Simulation summary

CuMgY₂ (space group P4mm, No. 99) | LAK | computed band gap: 0.0 eV
PtN2O2 (space group R-3m), +1.5% biaxial strain in the (0001) plane | rev-vdW-DF2 | computed band gap: 1.4 eV